DFT results

SiO$_2$ (amorphous, densified), reaction Si-O + NH3 → Si-NH2 + H-O of one molecule with one Si-O bond, representative scissile bond of 1.62 Å, attacked Si center 4-fold coordinated by O, departing O 2-fold by Si with a bond angle of 125° by PBE0-D3(BJ) on r2SCAN+rVV10 geometries (remark: the same calculation in r2SCAN+rVV10 missed its lab check on reaction energies; the glass is a bond-switching model; other bonds change too) → ΔE$_{rxn}$ (vs. free molecule + empty glass, negative = favourable) 1.31 eV
the reaction Al(CH3)3Cl* + NiCl* → Al(CH3)2Cl* + Ni(CH3)Cl* on Ni(111) by optB88-vdW//rev-vdW-DF2 (remark: the same calculation in rev-vdW-DF2 missed its lab check; a bond is so stretched that an adsorbate may be little more than its pieces; the path may rise further; the path may not begin at the reactant's pose; only an estimate, as no saddle converged) → activation energy relative to the separately adsorbed reactants 0.17 eV
an O vacancy with added N near the interface of amorphous La2O3 on amorphous SiO2, 1.8 Å into the amorphous La2O3 from interface 1 by r2SCAN (remark: one site in one model; a metastable level in HSE06; the passivant doesn't stay bonded at the defect; includes a wider rearrangement of the stack; an unsure charge correction; the same calculation in HSE06 missed its lab check) → defect level (+3/+2) above E$_V$ of a-La$_2$O$_3$ 1.36 eV
bare θ-TaN(0001), ending in Ta, ordered monolayer of the thiol C10H5F17S (R-SH → RS* + ½ H2, R = 1H,1H,2H,2H-perfluorodecyl), 3.84 molecules per nm², 2 per cell by optB88-vdW on rev-vdW-DF2 geometries (remark: this kind of calculation missed its lab check; such changes were mostly too negative; noisy by about 0.05 eV) → work function shift ΔΦ on coating -0.13 eV
bixbyite-structure In$_2$O$_3$(111) carrying 3.4 bridging F per square nanometre after fluorination, recoil ejection of O from the surface, outward normal impulse on the oxygen atom, bound to the surface via 3 indium neighbors and recessed 0.63 Å from the highest atom, recoil energy 6.958 eV, one trajectory in a 1.78 nm² cell at 0 K by r2SCAN molecular dynamics → displacement of O along the outward surface normal after 5.99 fs 0.54 angstrom, displacement of O along the outward surface normal after 12.8 fs 1.07 angstrom, displacement of O along the outward surface normal after 20.12 fs 1.50 angstrom, displacement of O along the outward surface normal after 31.84 fs 2.02 angstrom, displacement of O along the outward surface normal after 46.86 fs 2.53 angstrom, displacement of O along the outward surface normal after 67.73 fs 3.06 angstrom
adsorbed F atom on suspended monolayer GeSe with the puckered, black-phosphorus-like structure by dielectric-dependent range-separated hybrid r2SCAN (remark: one charge is never the lowest in HSE06 (negative U); such values missed their lab check) → E(0/+1) - E$_{VBM}$ 1.14 eV, E$_{CBM}$ - E(0/+1) 1.52 eV, Fermi-level position of the +1/0 charge-state transition, with the vacuum level as zero -4.38 eV, E(-1/0) - E$_{VBM}$ 0.94 eV, E$_{CBM}$ - E(-1/0) 1.72 eV, Fermi-level position of the 0/-1 charge-state transition, with the vacuum level as zero -4.58 eV
(2×1)-reconstructed Si(100) surface with each dimer atom capped by one F, surface F atom (bonded to Si, and to Ti of the adsorbate; 0.1 Å above the adsorbate-free surface's top heavy atom) beside intact adsorbed Ti(NMe2)4, 0.85 nm⁻² coverage by r2SCAN ΔSCF on r2SCAN+rVV10 geometries (remark: its lab check passed, but had no case like this; partly dissociated, with a bond stretched by over 18%; at best metastable, as a reacted form is lower) → BE(F 1s) relative to E$_{vac}$ of the surface prior to adsorption (single-line experimental calibration) 690.79 eV
4H-silicon carbide, defect pair of As substituting for Si and Cl substituting for C, on the hexagonal C and hexagonal Si sites, magnetic moment 0 μB in the +2 charge state and 1 μB in the +1 state, metastable configuration at charge +2 by HISS (remark: depends on the cell's size; this method missed its lab check) → E(+1/+2) - E$_{VBM}$ 2.60 eV, E$_{CBM}$ - E(+1/+2) 1.08 eV
clean Mo(110), band of the C-H stretch of CH3 bonded to Mo and Si (the lower in wavenumber of 2 such; 2 modes per cell) at the reacting site before the step Cl* + SiMe3* → SiMe3Cl (earlier: SiMe3Cl dissociates at its bond to Cl), 1.1 nm² supercell by r2SCAN+rVV10 (remark: such values missed their lab check in r2SCAN+rVV10) → harmonic frequency ω of the band's lowest-frequency mode 2588 cm^-1, harmonic vibrational frequency of the band's highest mode 2605 cm^-1
β-Si3N4 (P63/m), C on Si's site next to Hf on Si's site, charge -2 by r2SCAN (remark: such values missed their lab check) → ΔE$_B$(N 1s) w.r.t. perfect bulk (initial-state approx., 1 atom, 3.6 Å from defect center) -1.38 eV, ΔE$_B$(Si 2p) w.r.t. perfect bulk (initial-state approx., 1 atom, 3.7 Å from defect center) -1.72 eV, ΔE$_B$(N 1s) w.r.t. perfect bulk (initial-state approx., 1 atom, 3.9 Å from defect center) -0.91 eV, ΔE$_B$(N 1s) w.r.t. perfect bulk (initial-state approx., 1 atom, 4.1 Å from defect center) -0.99 eV
MgO (Fm-3m), F on O's site next to Ga on Mg's site, charge +1, spin 1/2, about C4v symmetry, nucleus: O with 5 Mg at 2.09 to 2.13 Å and 1 Ga at 2.15 Å, 2.15 Å from the atom with the most spin, mean of 4 alike by r2SCAN on HSE06 geometries (remark: this charge is never the stable one) → quadrupolar coupling constant χ of oxygen-17 -1.54 MHz, atomic spin population (Voronoi partitioning) 0.087 electrons
Ir$_{45}$Ta$_{30}$N$_{25}$ in the amorphous state, quenched from the melt by LDA on PBEsol geometries (remark: a learned potential made the glass) → DOS at E$_F$ 0.50 states/(eV atom)
Fd-3m diamond doped to a level of 1.4×10²¹/cm³ by replacing 0.781% of its C with Al, ordered neutral dopants, r2SCAN lattice parameters of the pristine host, site symmetry -43m by r2SCAN (remark: not checked against measurements) → average Al nearest-neighbor distance 1.774 angstrom, shift of Al away from its nominal lattice site 0.00 angstrom, supercell magnetic moment per dopant atom 0.81 μB, average bond length of the replaced host atom before doping 1.541 angstrom
the gas-phase ligand exchange PtF6 + Ga(CH3)3 → Pt(CH3)F5 + Ga(CH3)2F by r2SCAN-D4//ωB97X-D3(BJ) (remark: not checked against measurements; a species has a lower, rearranged form; strong spin-orbit coupling is left out; a species is a high-lying triplet, not what would really form) → ΔH$_{rxn}$ at 298 K -205.1 kJ/mol
zinc-blende InP (F-43m), S on P's site next to interstitial H, in its lowest form at each charge by r2SCAN (remark: the pair may not be bound) → relaxation volume for q = +2, E$_F$ at the VBM 18.3 Å^3, relaxation volume in charge state +2 with the Fermi level at the conduction band minimum 45.7 Å^3, biaxial strain coefficient of the defect formation energy ((001) plane, tensile positive), lowest value over all orientations, charge state +2, Fermi energy at the valence-band edge -72 meV/%, maximum dE_f/dε over defect orientations for biaxial tensile strain in the (001) plane, q = +2, E$_F$ at the VBM -70 meV/%, strain sensitivity of the defect formation energy under [110] uniaxial tensile stress, signed minimum over orientations (q = +2, Fermi level at VBM) -45 meV/%, maximum strain derivative of the defect formation energy over orientations, uniaxial tension along [110], charge state +2, Fermi level at the VBM -25 meV/%
Si on Hf's site near the interface of monoclinic HfO2(001) on amorphous SiO2, depth 0.4 Å into m-HfO$_2$ measured from interface 2, 7 O neighbours by HISS (remark: one site in one model; a metastable level in HSE06; includes a wider rearrangement of the stack; involves a charge at which the stack's own anions bond to each other; the same calculation in HSE06 missed its lab check) → trap level E$_t$(+2/+1) above E$_V$ of monoclinic HfO$_2$ 2.14 eV
gas-phase ligand-exchange reaction TiH$_3$I + SiH$_4$ → TiH$_4$ + SiH$_3$I by ωB97X-D3(BJ) → interatomic distance R(Ti-H) of the newly created bond in the first product 1.69 angstrom, Mayer bond order of the new Ti-H bond in the first product 0.97, Hirshfeld charge of Ti in the first product 0.57 e, new Si–I bond length in the second product 2.42 angstrom, second-product Mayer bond order for the newly created Si–I bond 1.14, Hirshfeld charge on Si in the second product 0.28 e
gas-phase insertion MoHCp(CO)3 + SiH2 → Mo(SiH3)Cp(CO)3 by ωB97X-D3(BJ) → entropy change at 298 K and 1 bar from the separated reactants to the singlet activated complex of step 2 of 2 -162.0 J/(mol K), ZPE contribution to ΔH‡ referenced to infinitely separated reactants (singlet channel, step 2 of 2) 9.4 kJ/mol
the product complex of the gas-phase ligand exchange Ru(acac)2(CO)2 + BH3 → RuH(acac)(CO)2 + BH2OC(CH3)(CHC(CH3)(O)), singlet; acac: acetylacetonate by ωB97M-V//ωB97X-D3(BJ) (ωB97X-V for some structures) (remark: not checked against measurements) → 298 K enthalpy referenced to the isolated reactants -177.5 kJ/mol
SiH$_3$Cl(ads) → SiH$_2$Cl(ads) + H(ads) on Si-terminated RhSi(011), MnP structure with axes b < a < c, at an F precoverage of 15.2 nm⁻², 1.58 nm² surface supercell by harmonic transition-state theory on r2SCAN+rVV10//rev-vdW-DF2 (remark: the same calculation in rev-vdW-DF2 missed its lab check on clean surfaces' barriers; the surface itself rearranges; the layer rearranges into a lower form than its reference; an adsorbed state may be short-lived; the layer has a lower arrangement that the search missed; counts from the reactant's rearranged layer; the top may be too high, as its layer is in a higher form than the reactant's; may include a further rebuilding of the surface; the layer is metastable; a lower path, on which other bonds change too, may exist; only an estimate, as no saddle converged; may be too fast, as any rise to the separated fragments isn't counted; a reactant or product has no intact minimum) → log10(k$_f$/s⁻¹) at 200 °C -7.5, log10(k$_f$/s⁻¹) at 300 °C -4.4, log10(k$_f$/s⁻¹) at 400 °C -2.3
a-In-Zn-O (cation ratio In:Zn = 5:1), In atom (bonded to 5 O; 3.44 Å from the defect) at interstitial H (charge -1; as H on metal; nearest metals Zn at 1.7 Å, In at 2.0 Å, Zn at 2.5 Å, Zn at 3.2 Å and In at 3.3 Å) by HSE06 on r2SCAN geometries (remark: such values missed their lab check, which had only other elements; a learned potential made the glass; usually not the lowest form at this charge) → QCC C_Q for In-115 202 MHz
α-alumina, Sc substituting for Al, 1 × 10²⁰ cm⁻³ defects in the -1 charge state, 1 unpaired electron each, excluding scattering by free carriers by HSE06 (partly with r2SCAN force constants) + T-matrix and Boltzmann transport (remark: the same calculation in r2SCAN missed its lab check on dopants that give free carriers; leaves out scattering by the defect's spin or reorientation) → mean rate of pure mass-difference scattering of phonons by defects at 2 THz 0.035 ns⁻¹, mean rate of pure mass-difference scattering of phonons by defects at 3 THz 0.21 ns⁻¹, mean rate of pure mass-difference scattering of phonons by defects at 4 THz 0.83 ns⁻¹, mean rate of pure mass-difference scattering of phonons by defects at 6 THz 11 ns⁻¹, mean rate of pure mass-difference scattering of phonons by defects at 8 THz 40 ns⁻¹, mean rate of pure mass-difference scattering of phonons by defects at 12 THz 23 ns⁻¹
one Zn atom filling a single Ti vacancy 0.8 Å beneath the Si/Ti-terminated (210) facet of TiSi, lattice parameters b < c < a by rev-vdW-DF2 (remark: this method missed its lab check on pure metals) → formation energy of substitutional Zn on the Ti site (referenced to the elemental solids) 2.01 eV, E$_{seg}$ (vs. equivalent site 5.1 Å deep, negative when this site is preferred) -1.13 eV
reaction CHOH* → CH* + OH* on Si/Ti-terminated C54-TiSi$_2$(131) (axes a < b < c) by rev-vdW-DF2 (remark: not checked against measurements) → surface reaction energy ΔE, each adsorbate in its own cell -1.68 eV
orthorhombic Hf0.5Zr0.5O2 between W(001) electrodes with 6.0 more O per nm², O atom (bonded to 1 W at 2.03 Å and 2 Zr at 2.12 to 2.15 Å; 3.1 Å from the defect's centre; 2.2 Å into the orthorhombic Hf0.5Zr0.5O2 from the electrode's outer plane that the polarization points towards) at N on O's site (in the electrode's outer plane that the polarization points towards) in a stack by PBEsol ΔSCF on r2SCAN geometries (remark: atoms' shifts narrowly missed their lab check; one small model of the interface; the stack has a lower, rebuilt form; includes a wider rearrangement of the stack; atoms move off their sites; the oxide's binding energies are probably too high) → O 1s XPS peak position in binding energy (E$_F$ = 0, calibrated to one measured peak) 530.80 eV
SiH3Cl adsorbed on Ni/Si-terminated NiSi(111) precovered with 1.7 CH2CHCH2 per nm², 1.16 nm² cell by rev-vdW-DF2 (remark: this method missed its lab check on clean surfaces) → adsorption energy E$_{ads}$ (negative = bound) -0.51 eV
C dangling bond back-bonded to three Si atoms near the Al$_2$O$_3$/4H-SiC(0001) interface, 0.9 Å into the 4H-SiC from interface 2, the C face, (000-1), of 4H-SiC against Al2O3, total charge 0, reaction: C-H → bare C + H in a nearby bond by RPBE + transition-state theory with a kT/h prefactor (remark: one path at one site in one model; may include a change elsewhere in the stack; the same calculation in HSE06 missed its lab check) → log10 of the ZPE-corrected forward rate constant in s⁻¹ at 125 °C -22.5, log10 of the ZPE-corrected forward rate constant in s⁻¹ at 400 °C -7.8, base-10 logarithm of the reverse rate constant (s⁻¹) including zero-point energy at 125 °C 6.6, base-10 logarithm of the reverse rate constant (s⁻¹) including zero-point energy at 400 °C 9.4
single W adatom on the Ta(110) surface whose outermost layer is one-quarter Pb by r2SCAN+rVV10 (remark: this method missed its lab check on metal adatoms; the added element's arrangement is assumed; one such structure, met by chance) → E$_{ad}$ from the free atom, after surface incorporation or rearrangement -7.738 eV
Mg_Ta substitutional defect in amorphous Ta$_{39}$Al$_{14}$N$_{47}$, mean across local environments, one per site by RPBE on r2SCAN geometries (remark: not checked against measurements; a learned potential made the glass; other atoms move most in some hops; sites were chosen for an easy hop of the host's atom) → E$_m$ into a neighbouring V_Ta 0.43 eV, activation energy of the vacancy hop relative to that of Ta itself (difference in barriers minus vacancy binding) -1.04 eV
Ge3≡Ge• dangling bond near the Al$_2$O$_3$/Ge(001) interface, 0.7 Å into the Ge from interface 1, the upper (001) face of Ge against Al2O3, total charge 0, reaction: Ge-H → H in one of that atom's back bonds by r2SCAN (remark: one path at one site in one model; a route with other bond changes is lower; only H's modes are counted; not checked against measurements) → zero-point energy contribution to the forward reaction barrier for hydrogen (¹H) -0.030 eV, ZPE(TS) − ZPE(initial state), D isotope -0.021 eV, ΔE$_{ZPE}$,rev (H) -0.019 eV, zero-point energy correction to the reverse barrier for deuterium -0.013 eV, ΔE$_{ZPE}$ (reaction, H) -0.011 eV, zero-point energy correction to the reaction energy, with deuterium -0.008 eV
amorphous Si2N2O with 1.7 NH2, 3.4 OH and 3.4 NH per nm², reaction NH2* + H2S → SH* + NH3 (surface group's replacement), 1.18 nm² cell by transition-state theory on r2SCAN+rVV10 (remark: not checked against measurements; a higher saddle may lie on the way; its edge-sharing tetrahedra may be unusually reactive; one patch of a glass that a learned potential made) → log_10 k(300 °C) for barrier crossing by the adsorbed reactant (k in s⁻¹) 6.3, log_10 k(400 °C) for barrier crossing by the adsorbed reactant (k in s⁻¹) 7.0
pristine (010) facet of β-phase Ga$_2$O$_3$, surface Ga atom (bonded to 3 O, and to F of the adsorbate; 0.1 Å below the adsorbate-free surface's top heavy atom; Ga-O 1.80 to 1.88 Å, Ga-adsorbate F 1.89 Å) beside reacted HF (split into F (on Ga) and H (on O)), 0.73 nm⁻² coverage by r2SCAN on r2SCAN+rVV10 geometries (remark: the surface is metastable, as it has a lower form; other products may be lower) → initial-state Bader charge of Ga (no core hole) 1.95 e, QTAIM charge of Ga in the presence of the core hole, including the hole's charge 2.34 e